AgCuSn (F-43m), (110) surface, 10.7 Å film
functional: PET-MAD-S 1.6 (machine-learned potential)
surface formation energy: 0.92 J/m^2

La$_{6}$PAs$_{5}$ (C2/m), (010) slab, 12.9-Å-thick slab
functional: SevenNet-l3i5 (machine-learned potential)
surface formation energy: 0.99 J/m^2

CaPd$_{2}$InGa (P4/nmm), (100) slab, 6.5-Å-thick slab
functional: HSEsol
remark: doubtful: it includes the strain energy of another functional's geometry
surface formation energy: 1.02 J/m^2

Ga$_{5}$N$_{2}$P$_{2}$Sb (R3m), (11$\bar{2}$0) slab, 5.5-Å-thick slab
functional: PET-MAD-S 1.6 (machine-learned potential)
surface formation energy: 0.52 J/m^2

La$_{2}$AsSe (P4/mmm), (110) slab, 15.2-Å-thick slab
functional: DFT-r2SCAN
surface formation energy: 0.61 J/m^2

RbBr2Cl (Cm), (010) surface, 12.8 Å film
functional: DFT-r2SCAN
remark: doubtful: it includes the strain energy of another functional's geometry
surface formation energy: 0.08 J/m^2

BaInGe (P3m1), (11$\bar{2}$0) slab, 4.6-Å-thick slab
functional: DFT-r2SCAN
surface formation energy: 0.65 J/m^2

PbZrF6 (Cmme), (110) surface, 15.6 Å film
functional: vdW-DF3-opt1
remark: doubtful: it includes the strain energy of another functional's geometry
surface formation energy: 0.49 J/m^2

Sr2Ag (I4/mcm), (101) surface, 13.2 Å film
functional: r2SCAN+SOC
remark: doubtful: it includes the strain energy of another functional's geometry
surface formation energy: 0.45 J/m^2

FePt$_{5}$ (P$\bar{6}$2m), (10$\bar{1}$0) slab, 12.4-Å-thick slab
functional: DFT (LDA)
remark: doubtful: it includes the strain energy of another functional's geometry
surface formation energy: 2.68 J/m^2

SnGe$_{8}$C (R3m), (11$\bar{2}$0) slab, 5.9-Å-thick slab
functional: SOGGA
remark: doubtful: it includes the strain energy of another functional's geometry
surface formation energy: 0.62 J/m^2

ScAlGe (Cmcm), (100) slab, 3.9-Å-thick slab
functional: mBEEF
remark: doubtful: it includes the strain energy of another functional's geometry
surface formation energy: 1.30 J/m^2

BaFe$_{2}$Se$_{4}$ (I4/m), (101) slab, 12.9-Å-thick slab
functional: DFT-PBEsol
remark: not the ground state; doubtful
surface formation energy: 0.79 J/m^2

PuMn$_{2}$Si$_{2}$ (I4/mmm), (100) slab, 3.8-Å-thick slab
functional: PBEsol+SOC
remark: doubtful
surface formation energy: 2.32 J/m^2

In$_{3}$P$_{2}$As (C2), (100) slab, 12.6-Å-thick slab
functional: PBEsol+D3
remark: doubtful: it includes the strain energy of another functional's geometry
surface formation energy: 0.83 J/m^2

Ca$_{2}$MgS$_{3}$ (P$\bar{3}$m1), (10$\bar{1}$0) slab, 10.1-Å-thick slab
functional: PET-OMat-S (machine-learned potential)
surface formation energy: 1.01 J/m^2

ZrCo$_{2}$P$_{2}$ (I4/mmm), (100) slab, 5.5-Å-thick slab
functional: DFT-r2SCAN
remark: doubtful: it includes the strain energy of another functional's geometry
surface formation energy: 2.12 J/m^2

Au$_{4}$InSnSb$_{2}$ (I4/mmm), (100) slab, 11.3-Å-thick slab
functional: DFT-HSE06
remark: doubtful: it includes the strain energy of another functional's geometry
surface formation energy: 0.33 J/m^2

Li2SrSe2 (P-3m1), (11-20) surface, 6.4 Å film
functional: DFT-HSE06
surface formation energy: 0.58 J/m^2

Ti$_{2}$TaFe (P4/mmm), (110) slab, 8.4-Å-thick slab
functional: DFT-HSE06
remark: doubtful: it includes the strain energy of another functional's geometry
surface formation energy: 2.53 J/m^2

Y3Pd2 (P4/mbm), (100) surface, 11.5 Å film
functional: DFT-PBEsol
surface formation energy: 1.29 J/m^2

MgCuAs (P3m1), (11-20) surface, 8.2 Å film
functional: HSE03
remark: doubtful: it includes the strain energy of another functional's geometry
surface formation energy: 0.78 J/m^2

Y$_{2}$Cu$_{2}$O$_{5}$ (C2/m), (100) slab, 11.5-Å-thick slab
functional: DFT-HSE06
remark: doubtful: it includes the strain energy of another functional's geometry
surface formation energy: 0.69 J/m^2

LaNi$_{2}$BiAs (P4/nmm), (100) slab, 6.6-Å-thick slab
functional: SevenNet-l3i5 (machine-learned potential)
remark: doubtful: the cells may differ in a second way, such as a distortion that only some of them made, so their differences needn't come from the stated change
surface formation energy: 0.68 J/m^2

Ti3Ru2Pt (P4/mmm), (110) surface, 6.6 Å film
functional: PET-OMat-S (machine-learned potential)
surface formation energy: 1.87 J/m^2

MoRu3Al2 (P4/mmm), (110) surface, 8.4 Å film
functional: DFT-r2SCAN
surface formation energy: 2.55 J/m^2

Ag2Al (P21/m), (010) surface, 7.5 Å film
functional: TM
remark: doubtful: it includes the strain energy of another functional's geometry
surface formation energy: 1.36 J/m^2

Ca$_{2}$Cu$_{2}$Ga (Immm), (100) slab, 6.3-Å-thick slab
functional: DFT (LDA)
surface formation energy: 1.26 J/m^2

Ba$_{2}$PbF$_{6}$ (Immm), (100) slab, 4.3-Å-thick slab
functional: r2SCAN+SOC
remark: doubtful: it includes the strain energy of another functional's geometry
surface formation energy: 0.38 J/m^2

Ce$_{2}$N$_{2}$Se (P$\bar{3}$m1), (10$\bar{1}$1) slab, 15.1-Å-thick slab
functional: DFT-PBEsol
surface formation energy: 1.30 J/m^2

ThIrSi$_{3}$ (I4mm), (100) slab, 4.2-Å-thick slab
functional: r2SCAN+D3(BJ)-ATM+SOC
surface formation energy: 1.63 J/m^2

VCr$_{5}$ (Cmmm), (010) slab, 6.0-Å-thick slab
functional: vdW-DF3-opt1
remark: doubtful: it includes the strain energy of another functional's geometry
surface formation energy: 3.72 J/m^2